Task: estimate the transition-state theory on rev-vdW-DF2//r2SCAN+rVV10 result for the reaction N-Ta(NH2)2(NMe2)2* + NH3 → N-Ta(NH2)3(NMe2)* + HNMe2 (co-reactant's ligand exchange; following N-H* + Ta(NMe2)5 → N-Ta(NMe2)4* + HNMe2 and then N-Ta(NMe2)4* + NH3 → N-Ta(NH2)(NMe2)3* + HNMe2 and then N-Ta(NH2)(NMe2)3* + NH3 → N-Ta(NH2)2(NMe2)2* + HNMe2; the grafted Ta is bonded to one NH of the surface) on β-Si₃N₄(0001) terminated with 6.0 NH₂ and 6.0 NH groups per nm² (slab area 1.50 nm² per cell) (remark: r2SCAN+rVV10 missed its lab check on barriers).
Answer: log10 of the rate of crossing the barrier in s⁻¹ (from the gas at 1 Torr, per free site, 100 °C) -3.5, log10 of the rate of crossing the barrier in s⁻¹ (from the gas at 1 Torr, per free site, 200 °C) -2.4, log10 of the rate of crossing the barrier in s⁻¹ (from the gas at 1 Torr, per free site, 300 °C) -1.6, log10 of the rate of crossing the barrier in s⁻¹ (from the gas at 1 Torr, per free site, 400 °C) -1.0, log10 of the rate constant of crossing the barrier in s⁻¹ (from the adsorbed state, 100 °C) 1.5 and log10 of the rate constant of crossing the barrier in s⁻¹ (from the adsorbed state, 200 °C) 3.6

Q: What does r2SCAN+rVV10//rev-vdW-DF2 give for the reaction Pt(CH2CHCH2)2* + O* → Pt(CH2CHCH2)(CH2CCH2)* + OH* on Pt(111) (remark: this method puts whole depositions too far uphill)?
A: The reaction energy (each species adsorbed separately) is 0.04 eV.

Task: estimate the r2SCAN+rVV10 result for the etch step *InCl2 + Cl2(g) → *InCl2-Cl + Cl (on 1 As and 1 In), where Cl is shared with In (Cl2 splitting its Cl-Cl bond; once the site has reacted with 2 Cl2) on bare In₀.₅Ga₀.₅As(110) surface (1.46 nm^2 surface supercell) (remark: the alloy is an ordered stand-in; the saddle may be that of another motion).
Answer: zero-point correction to the activation barrier (from an intermediate) -0.01 eV and zero-point correction to the transition-state energy (relative to the separated reactants) 0.02 eV

Task: estimate the HSE06 ΔSCF on r2SCAN geometries result for an O atom (neighbours Ga at 1.88 Å (which has 4 O), Zn at 1.94 Å (4 O), Zn at 2.00 Å (4 O), Zn at 2.01 Å (4 O)) in amorphous Ga-Zn-O with Ga:Zn = 1:5 (defect-free, melt-quenched sample 7) (remark: not checked against measurements; a learned potential made the glass).
Answer: core-level O 1s binding-energy shift (relative to its element's mean in the defect-free film) 0.65 eV

Task: estimate the r2SCAN on r2SCAN+rVV10 geometries result for a C atom (in a molecule with no bond to the surface; bonded to 3 H and C; one of 6 alike) of intact adsorbed Mo(NtBu)2(NMe2)2 on surface-hydroxylated (0001) α-Al₂O₃ (areal density of bridging OH = 15.3 nm⁻²) (at a coverage of 0.73/nm²).
Answer: Bader charge of C (ground state) 0.03 e, Bader charge of C (with the core hole, counting its charge) -1.10 e, adsorbate's gain of Bader electrons with the core hole (which overstates the charge transfer) 0.06 and range of the initial-state C 1s shifts over the like atoms (highest less lowest) 0.18 eV

Task: estimate the HSE06 (relaxed in HSE06) result for H interstitial in amorphous SnO₂ (156-atom model no. 1, EF = E_CBM, chemical potential from ½H₂) (remark: a learned potential made the glass; not checked against measurements; includes a lasting rearrangement of the glass).
Answer: formation energy at the most stable site (charge -1, as a hydroxyl beside two trapped electrons) -0.73 eV

Task: estimate the rev-vdW-DF2 result for polar α-In₂Se₃-type monolayer Al₂Se₃ covered with a monolayer of WS₂ (2×2 top layer, 30° interlayer rotation, √3×√3 polar bottom layer strained to fit, its intrinsic dipole pointing away from WS₂ above its sixfold side) (remark: not checked against measurements; sensitive to the choice of valence shells).
Answer: interlayer binding energy 16.66 meV/Å² and interlayer spacing between the facing atomic planes 3.400 Å

Q: What does HSE06 give for Re_{Hf} in 1T-hafnium disulphide (μi = μi(pure element) for every species) (remark: a hybrid suits this metal reservoir poorly; not checked against measurements)?
A: The formation energy with Fermi level in mid gap is 4.57 eV, the most stable charge with Fermi level in mid gap is 0.00 e, the formation energy with Fermi level at valence band top (charge 0) is 4.57 eV and the formation energy with Fermi level at valence band top (charge -1) is 6.13 eV.